Ti2SeS3, sheet by DFT-PBE (remark: doubtful: the cell and its end members may not have kept one structure) -> ΔE_mix vs. isostructural 2D TiS2 and 2D TiSe2 -4.619 meV per atom